Calculated properties

According to r2SCAN, Cd2Hg2ZnS5 (I-4m2) (-1% biaxial strain in the (001) plane) has a lowest optical phonon at the zone centre (negative if imaginary) of 23.14 cm⁻¹.